transition-state theory on RPBE//r2SCAN+rVV10 gives the etch step (*NH)(*O)SiF2 + HF(g) → (*NH)SiF3 + *OH (HF breaking the Si-O back bond, with a neighbouring group of the surface as the proton's relay; once the site has reacted with 1 HF) on amorphous Si2N2O with 1.7 NH2, 3.4 OH and 3.4 NH per nm² (at the Si that starts bonded to F at 1.58, F at 1.60, O at 1.62 and N at 1.68 Å, whose 1.62 Å bond breaks, 1.18 nm² cell) (remark: r2SCAN+rVV10 missed its lab check on barriers; a higher saddle may lie on the way; its edge-sharing tetrahedra may be unusually reactive; one patch of a glass that a learned potential made; one site of one small amorphous model; the surface is metastable, as it has a lower form) a base-10 logarithm of the reaction rate in s⁻¹ per unoccupied site, starting from the gaseous reactant at 1 Torr and 250 °C of -5.2, a base-10 logarithm of the reaction rate in s⁻¹ per unoccupied site, starting from the gaseous reactant at 1 Torr and 600 °C of -2.4, a log10 of the rate constant in s⁻¹ for reaction from the adsorbed state at 25 °C of -11.1, a log10 of the rate constant in s⁻¹ for reaction from the adsorbed state at 250 °C of -1.1 and a log10 of the rate constant in s⁻¹ for reaction from the adsorbed state at 600 °C of 4.1. r2SCAN+rVV10 predicts that the etch step (*N)2SiF2 + HF(g) + H2O(g) → (*N)SiF3 + *NH + H2O(g) (HF breaking the Si-N back bond, with H2O as the proton's relay; once the site has reacted with 1 HF) on a-Si$_3$N$_4$ with 4.3 NH$_2$/nm² and 4.3 NH/nm² (attack on the 1.71 Å bond of the Si with pre-reaction bonds to F (1.59, 1.60 Å) and N (1.71, 1.73 Å), in a cell of 1.16 nm²) (remark: not checked against measurements; one patch of a glass that a learned potential made; one site of one small amorphous model; the surface is metastable, as it has a lower form) has a reaction energy from separated reactants to separated products at the most favorable site found of -1.50 eV. r2SCAN ΔSCF on r2SCAN+rVV10 geometries predicts that a surface Al atom (bonded to 5 O, and to Cl of the adsorbate; 0.3 Å below the adsorbate-free surface's top heavy atom) beside intact adsorbed HfCl4 on pristine (1$\bar{1}$02) facet of α-phase Al$_2$O$_3$ (at a coverage of 0.82/nm²) (remark: its lab check passed, but had no case like this) has an Al 2p3/2 binding energy shift relative to the substrate peak of 0.46 eV, an initial-state contribution to the Al 2p3/2 core-level shift relative to the substrate peak of 0.51 eV and a relaxation contribution to the Al 2p3/2 chemical shift with respect to the substrate peak of -0.05 eV. r2SCAN molecular dynamics gives the recoil ejection of SiBr from the surface of bare p(2×2) buckled-dimer (100) surface of silicon modified by adding 0.8 HBr per square nanometer (individual trajectory after a 17.86 eV surface-normal kick toward the vacuum on SiBr as a whole, linked to the slab by 3 Si–Si bonds, its Si located 2.09 Å below the uppermost atom, 1.18 nm² cell at 0 K) a net restoring force F acting on the recoiling SiBr at 74.77 fs of 1.69 eV/Å, a net restoring force F acting on the recoiling SiBr at 89.33 fs of 1.11 eV/Å, a net restoring force F acting on the recoiling SiBr at 102.41 fs of 0.78 eV/Å and a net restoring force F acting on the recoiling SiBr at 115.61 fs of 0.61 eV/Å. a mean-field microkinetic model on optB88-vdW//rev-vdW-DF2 (worse than guessing on published processes) predicts that thermal ALD of Cu on Cu(111) from Cu(P(CH3)3)Cp, then N2O (doses: 10 Pa for 2 s then 100 Pa for 10 s, with 5 s purges) (remark: this model missed its lab check; the precursor already loosens a ligand as it lands; the model has no sink for the precursor's carbon, so any that stays limits growth; no sign that the precursor is stable; saturation is unsure, as dense layers rebuild the surface) has an upper temperature limit of the ALD window (scanned from 50 to 400 °C) of 400 °C. r²SCAN gives an O atom (bonded to 2 Ga and 1 Zn; 3.86 Å from the defect) at interstitial H (charge -1; as H on metal; nearest metals Zn at 1.6 Å, Ga at 1.7 Å, Ga at 3.0 Å, Ga at 3.1 Å and Ga at 3.6 Å) in amorphous ternary oxide containing gallium and zinc in a mole ratio of 5 to 1 (remark: not checked against measurements; a learned potential made the glass; usually not the lowest form at this charge; without the cell's charged background, about 0.2 eV higher per unit of positive charge; with the core hole its sign may differ) an initial-state ΔBE(O 1s) vs. the O mean in the defect-free film of -0.54 eV and an initial-state ΔBE(O 1s) vs. the same atom without the defect of 0.04 eV. rev-vdW-DF2 gives one Cd atom on suspended single-layer 1H-TaS$_2$ with one O substituting for S on the upper side (remark: the same calculation in r2SCAN+rVV10 missed its lab check) an E$_{sheet}$ + E$_{free}$ atom − E$_{sheet}$+atom at the most stable site of 0.49 eV, an energy at the top of the pass-through barrier, relative to the atom far from the sheet of 3.54 eV, a most favorable site energy measured from bulk cadmium of 0.35 eV, an energy change on moving one Cd atom from the bulk to the transition state for crossing the sheet of 4.38 eV, a most favorable site energy, adatom on the perfect sheet as reference of 0.02 eV and an energy change from an adatom on the pristine sheet to the transition state for crossing the sheet of 4.05 eV. HSE06 ΔSCF on r2SCAN geometries predicts that Cd$_{\mathrm{C}}$ in cubic diamond (C) (charge -2, atom: C with 3 C at 1.48 Å and 1 Cd at 1.92 Å, 1.9 Å from the defect) (remark: such values missed their lab check; one k-point can split like atoms by about 0.3 eV) has a C 1s BE shift vs. pristine crystal of -4.46 eV. HSE predicts that a substitutional vanadium impurity at the silicon site adjacent to a substitutional phosphorus impurity at the carbon site in 4H-SiC (space group P6$_3$mc) (4H, charge state +1, S = 1/2, C(k) and Si(k) sites, approx. Cs symmetry) has a N↑ − N↓ summed over all C atoms of -0.02 electrons, a N↑ − N↓ summed over all P atoms of -0.01 electrons, a N↑ − N↓ summed over all Si atoms of 0.05 electrons and a N↑ − N↓ summed over all V atoms of 0.98 electrons. r2SCAN with a full core hole gives an O atom (neighbours Ga at 1.94 Å (which has 3 O), Ga at 1.94 Å (5 O), In at 2.12 Å (6 O); 3.54 Å from the defect) at an O vacancy (charge 0; the missing O was bonded to 3 Ga; nearest metals Ga at 1.9 Å, Ga at 2.2 Å, Ga at 2.4 Å, Ga at 2.6 Å and Ga at 3.9 Å) in amorphous ternary oxide containing indium and gallium in a mole ratio of 1 to 5 (broadening of 1 eV, energy axis shifted so the ZnO peak matches experiment) (remark: not checked against measurements; a learned potential made the glass) a X-ray absorption cross-section σ at O K-edge peak 1 of 3 of 0.86 Mb, a σ$_{abs}$ at O K-edge peak 2 of 3 of 0.76 Mb and an O K-edge XANES peak cross-section (peak 3 of 3) of 0.90 Mb. HSE predicts that the (V$_{\mathrm{O}}$ + Ti$_{\mathrm{Zr}}$) complex in monoclinic ZrO$_2$ (space group P2$_1$/c) (charge 0, spin 1, on the O site with 3 Zr at a mean 2.09 Å, about C1 symmetry, nucleus: Zr with 6 O at 2.04 to 2.16 Å, 4.14 Å from the atom with the most spin) (remark: hardly checked against measurements for such a metal; the isotropic part lacks core polarization) has a ⁹¹Zr dipolar hyperfine term T (A∥ = a$_{iso}$ + 2T) of -3.86 MHz. HSE gives Hg$_{\mathrm{Ge}}$ in diamond-cubic Ge (ground-state structure at each charge state q) (remark: the spin is unsure) a (0/-1) charge transition level above the VBM at -1.5% hydrostatic volume change of 0.124 eV, a (0/-1) charge transition level above the VBM at +1.5% hydrostatic volume change of 0.119 eV, a charge transition level ε(0/-1) relative to the VBM at -2% biaxial strain in the (001) plane, most favorable defect orientation of 0.095 eV, a thermodynamic transition level (0/-1) relative to the valence band maximum, uniaxial stress along [110] giving -1% strain, energetically preferred orientation of 0.035 eV and a thermodynamic transition level (0/-1) relative to the valence band maximum, uniaxial stress along [110] giving +1% strain, energetically preferred orientation of 0.103 eV.